[PET-OMAD-S (machine-learned potential)] ZrPtPd₂Ge₂ [No. 10]: formation energy = -0.56 eV/atom